According to a mean-field microkinetic model on r2SCAN+rVV10//rev-vdW-DF2 (worse than guessing on published processes), thermal ALD of Mo on Mo(110) using Mo(N(CH3)2)4 and O2 (doses: 10 Pa for 2 s then 100 Pa for 10 s, with 5 s purges) (remark: this model missed its lab check; the model has no sink for the precursor's carbon, so any that stays limits growth; saturation is unsure, as dense layers rebuild the surface; no growth of Mo, with solid MoO2 favoured; that may be false, as this functional puts deposition too far uphill) has a net per-cycle Mo growth at 100 °C of 0.00 atoms/nm², a net per-cycle Mo growth at 200 °C of 0.00 atoms/nm², a net per-cycle Mo growth at 300 °C of 0.00 atoms/nm² and a net per-cycle Mo growth at 400 °C of 0.00 atoms/nm².
At the DFT (LDA) level, wurtzite-structure AlN containing 8.33 at.% zinc and 8.33 at.% hafnium relative to total cations ((0001) film, +3% biaxial strain, one Al40Zn4Hf4N48 SQS, single-domain) (remark: the same calculation in r2SCAN+rVV10 missed its lab check) shows a piezoelectric charge constant d33,f of a clamped film, perpendicular to the film plane of 12.64 pm/V.